| Compound | Functional | Remark | Result |
|---|---|---|---|
| I4/mcm Mo5Si3(110) on Pm-3m BaMoO3(110) | r2SCAN+rVV10 | - | ideal work of separation 1.91 J/m2; shortest interatomic distance across the interface 1.73 Å; contact potential across the interface 1.25 eV |
| cubic RuAl(100) on a fcc Ag(100) substrate, lattice match 4 | r2SCAN+rVV10 | - | ideal work of separation 3.71 J/m2; shortest interatomic distance across the interface 2.84 Å; contact potential across the interface 0.0439 eV |
| cubic Ir3Ge7(110) on a cubic InAs(110) substrate | r2SCAN+rVV10 | this method failed a lab check: work of separation | ideal work of separation 1.45 J/m2 |
| GaSe(0001) [P63/mmc] on a rhombohedral Al2O3(0001) substrate | r2SCAN+rVV10 | - | ideal work of separation 0.389 J/m2; shortest interatomic distance across the interface 2.85 Å; interface dipole -0.476 eV |
| I-42d ZnGeP2(110) on Fd-3m Si(110) | r2SCAN+rVV10 | - | ideal work of separation 2.76 J/m2; shortest interatomic distance across the interface 2.26 Å; interface dipole -0.0672 eV |
| fcc Ag(111) on a monoclinic TaAs2(100) substrate, lattice match 3 | r2SCAN+rVV10 | - | ideal work of separation 1.87 J/m2; shortest interatomic distance across the interface 2.55 Å; contact potential across the interface -0.487 eV |
| Fm-3m La(111) on Fm-3m Ag(111) | r2SCAN+rVV10 | - | ideal work of separation 2.24 J/m2; shortest interatomic distance across the interface 2.99 Å; contact potential across the interface -1.12 eV |
| tetragonal Fe2B(001) on an A15 Nb3Te(100) substrate | r2SCAN+rVV10 | - | ideal work of separation 3.94 J/m2; shortest interatomic distance across the interface 2.35 Å; contact potential across the interface 1.72 eV |
| fcc Rh(110) on a hexagonal Ti5Si3(10-11) substrate | r2SCAN+rVV10 | - | ideal work of separation 5.74 J/m2; shortest interatomic distance across the interface 2.30 Å; contact potential across the interface 0.919 eV |
| body-centered tetragonal In(101) on a tetragonal TiAl(101) substrate, lattice match 2 | r2SCAN+rVV10 | - | ideal work of separation 2.10 J/m2; shortest interatomic distance across the interface 2.72 Å; contact potential across the interface -0.421 eV |
| P63/mmc Zr(0001) on F-43m InSb(111)A | r2SCAN+rVV10 | this method failed a lab check: work of separation | ideal work of separation 2.44 J/m2 |
| rhombohedral Ba2PCl(10-14) on a tetragonal BaHfN2(001) substrate | r2SCAN+rVV10 | - | ideal work of separation 0.492 J/m2; shortest interatomic distance across the interface 2.81 Å; interface dipole 0.767 eV |
| AlB2-type YbSi2(11-20) on a tetragonal Sr3SiO5(101) substrate | r2SCAN+rVV10 | this method failed a lab check: work of separation | ideal work of separation 1.20 J/m2 |
| hexagonal MoS2(0001) on a cubic GaAs(110) substrate | r2SCAN+rVV10 | - | ideal work of separation 0.259 J/m2; shortest interatomic distance across the interface 3.42 Å; interface dipole 0.150 eV |
| P4/nmm TmOI(001) on I-42d MgGeP2(001) | r2SCAN+rVV10 | - | ideal work of separation 0.226 J/m2; shortest interatomic distance across the interface 3.48 Å; interface dipole -0.222 eV |
| orthorhombic La2TiO5(001) on an orthorhombic Gd3NbO7(100) substrate | r2SCAN+rVV10 | - | ideal work of separation 2.09 J/m2; shortest interatomic distance across the interface 2.21 Å; interface dipole 0.219 eV |
| fcc Al(110) on an orthorhombic LaFeO3(100) substrate | r2SCAN+rVV10 | this method failed a lab check: work of separation | ideal work of separation 1.89 J/m2 |
| cubic GeTe(110) on an orthorhombic ScAlN2(110) [wurtzite (10-10)] substrate, lattice match 2 | r2SCAN+rVV10 | - | ideal work of separation 1.21 J/m2; shortest interatomic distance across the interface 1.91 Å; interface dipole 2.07 eV |
| I4/mmm In(101) on Pnma CoB(001), fit 3 | r2SCAN+rVV10 | - | ideal work of separation 2.55 J/m2; shortest interatomic distance across the interface 2.46 Å; contact potential across the interface -1.28 eV |
| α-Zn2SiO4(21-31) on a trigonal Ge2Sb2Te5(0001) substrate | r2SCAN+rVV10 | - | ideal work of separation 0.453 J/m2; shortest interatomic distance across the interface 2.66 Å; interface dipole 1.06 eV |
| Pd(111) on WC-ended W2C(110) (ζ-Fe2N structure) | r2SCAN+rVV10 | - | ideal work of separation 4.19 J/m2; adhesion work (no more than twice the surface energy of the metal) 3.78 J/m2; contact angle 0 degrees; interface distance d_int 1.62 Å |
| hexagonal Mg(0001) on a cubic ScPtSb(110) substrate | r2SCAN+rVV10 | this method failed a lab check: work of separation | ideal work of separation 1.60 J/m2 |
| F-43m BP(100) on Ibam Ba2ZnBi2(010) | r2SCAN+rVV10 | - | ideal work of separation 1.06 J/m2; shortest interatomic distance across the interface 2.79 Å; interface dipole 2.59 eV |
| orthorhombic PtSi(101) on a monoclinic CaGa4O7(110) substrate | r2SCAN+rVV10 | this method failed a lab check: work of separation | ideal work of separation 1.97 J/m2 |